First-principles data

With r²SCAN, we obtain for TaPd₂Zn(1 1 0) surface [P4/mmm] (4.0 Å thick) a specific surface energy of 2.03 J/m².